Task: estimate the DFT (PBEsol) result for LaScO3 (P3m1) (pressurized to 3 GPa).
Answer: cell parameter a 3.663 angstrom, unit cell dimension c 5.698 angstrom, ρ_calc 5.814 g/cm3, mean nearest-neighbour (NN) spacing 2.172 angstrom, minimum distance from La to its nearest neighbors 2.315 angstrom and distance from lanthanum to the furthest atom in its first coordination sphere 2.685 angstrom
Measurements on LaScO3 (perovskite, Pnma) at ambient pressure find a density of 5.786 g/cm³ (from unit-cell volume).

Task: estimate the PET-MAD-S 1.6 (machine-learned potential) result for ordered CdSe0.8Te0.2 (I-4m2).
Answer: bulk modulus B 45 GPa

Task: estimate the DFT (LDA) result for rhombohedral GeTe (pressurized to 6 GPa) (remark: doubtful: differences from other cells or methods may come from unequal k-meshes, smearings or other settings).
Answer: softest optical mode frequency at q = 0 (negative if unstable) 71.40 cm⁻¹

Q: What does WC give for Pb3ZnTaP4 (P-43m) (pressurized to 8 GPa)?
A: The near-Fermi-level density of states (DOS, window half-width ≈ 0.2 eV) is 0.483 states/eV per atom.

Task: estimate the DFT (PBEsol) result for TiO2 (Fd-3m).
Answer: static dielectric constant ε_0 7.1
Experimentally, TiO2 (tetragonal) has a static permittivity of 100 (at 1 MHz).

Q: What does PBE+D3(BJ) give for BiSb3Se3Te3 (R3m)?
A: The calculated direct band gap is 0.263 eV.

Task: estimate the optB88-vdW result for Al2GeSiO7 (Cm) (remark: doubtful).
Answer: reciprocal of the direction-averaged inverse hole effective mass 1.960 m_e

Task: estimate the DFT (r2SCAN) result for Sn2GeTe3 (P-3m1) (+2% uniaxial strain along [0001]).
Answer: uniaxial stress (+ tensile, − compressive) 0.829 GPa

Task: estimate the MACE-MPA-0 (machine-learned potential) result for ordered Al0.5In0.5GaO3 (Cm).
Answer: Hill shear modulus 46.32 GPa, Young's modulus E in the Hill approximation 124.9 GPa, Hill-averaged Poisson ratio 0.349, longitudinal sound velocity v_l (polycrystalline) 6.021 km/s, aggregate shear-wave velocity V_S 2.903 km/s and elastic Debye temperature θ_D 431.7 K

Q: What does DFT (PBEsol) give for CoRuNi2Ge4 (Pm)?
A: The mean distance d_avg of the 10 nearest atoms from the Ru site is 2.621 angstrom.

Q: What does HSE06@PBE give for AlSbO4 (P3121) (biaxial ε_∥ = -1.5%, (0001) plane)?
A: The calculated direct band gap is 4.495 eV.

Task: estimate the DFT (PBE) result for AlCu (R-3m) (ε_biax = +1% in the (10-10) plane, all other strains zero).
Answer: near-Fermi-level density of states (DOS, window half-width ≈ 0.2 eV) 0.322 states/eV per atom, strain-induced change in total energy 1.868 meV/atom and ⟨σ_∥⟩ (tension positive) 2.276 GPa

Task: estimate the DFT (PBE) result for ordered CsSnCl1.5I1.5 (Pmmm).
Answer: calculated direct band gap 0.332 eV

Q: What does DFT (PBEsol) give for PbSrZrSnO6 (P4/mmm)?
A: The cell parameter a is 4.112 angstrom, the unit cell dimension c is 16.36 angstrom, the ρ_calc is 7.212 g/cm3 and the mean nearest-neighbour (NN) spacing is 2.211 angstrom.

Task: estimate the DFT (r2SCAN) result for kesterite Cu2ZnSnSe4 (I-4) (-1.5% biaxial strain in the (001) plane).
Answer: cell parameter a 5.614 angstrom, unit cell dimension c 11.60 angstrom, ρ_calc 5.698 g/cm3, mean nearest-neighbour (NN) spacing 2.431 angstrom, minimum distance from Sn to its nearest neighbors 2.577 angstrom and distance from tin to the furthest atom in its first coordination sphere 2.577 angstrom
When unstrained Cu2ZnSnSe4 (kesterite, I-4) is measured, a = 5.677, c = 11.338 Å (X-ray diffraction). When unstrained Cu2ZnSnSe4 (tetragonal, I-4) is measured, the density is 5.689 g/cm³.

Task: estimate the SevenNet-0 (machine-learned potential) result for SmPd2Al2 (I4/mmm) (remark: doubtful: it relaxed to a cell whose proportions differ from the given one's by over 8%).
Answer: volume per atom 19.3 Å³ per atom